PBEsol run on In₂SnTi₁₂Tl (space group P6̄m2), +2.25% [0001] uniaxial strain finished: avg. transverse strain ε_T = -0.542 %
LDA run on Ga₃In₂Sc₃ (space group P6̄m2), +2% [0001] uniaxial strain finished: avg. transverse strain ε_T = -0.614 %
PBE run on ordered In₀.₅Ga₀.₅N (space group Pmc2₁), -0.5% [001] uniaxial strain (remark: doubtful) finished: avg. transverse strain ε_T = 0.128 %
PBEsol run on VSi5C6 (space group P-4m2), +1.5% uniaxial strain along [001] finished: avg. transverse strain ε_T = -0.419 %
PBE run on ZnGeN2 (space group P3m1), +0.8% uniaxial strain along [11-20] finished: avg. transverse strain ε_T = -0.179 %
PBEsol run on MoPb₂ (space group P6₄22), -0.75% [11̄00] uniaxial strain finished: avg. transverse strain ε_T = 0.229 %
PBE+D3(BJ) run on SSeW (space group P3̄m1), +1.2% [11̄00] uniaxial strain finished: avg. transverse strain ε_T = -0.197 %
r2SCAN run on CN₆Ti₇ (space group R3̄m), -1.2% [11̄00] uniaxial strain finished: avg. transverse strain ε_T = 0.273 %
LDA run on BaCuFeO₅Y (space group P4mm), +3% [001] uniaxial strain finished: avg. transverse strain ε_T = -0.416 %
PBEsol run on 10H-ZnS (space group P63mc), +3% uniaxial strain along [11-20] finished: avg. transverse strain ε_T = -0.913 %
r2SCAN run on GaN₆Sc₅ (space group P6̄m2), -1.5% [0001] uniaxial strain finished: avg. transverse strain ε_T = 0.422 %
PBE run on Ru4GeSi3 (space group R3), -1.5% uniaxial strain along [0001] finished: avg. transverse strain ε_T = 0.365 %